Calculated properties

- cubic ZrCu$_2$Zn (#225), (110) surface plane, 10.8 Å film: WC (remark: doubtful: it includes the strain energy of another functional's geometry) surface energy 2.18 J/m²
- Sc2ZrN3 (Immm), (001) surface, 4.8 Å film: SevenNet-l3i5 (machine-learned potential) surface energy 2.31 J/m²
- monoclinic ordered Rb$_{0.2}$Na$_{0.8}$I (#12), (110) surface plane, 8.8 Å film: PET-OMAD-S (machine-learned potential) surface energy 0.21 J/m²
- Cd3ZnS3Te (P3m1), (11-20) surface, 6.2 Å film: GGA-PBEsol surface energy 0.27 J/m²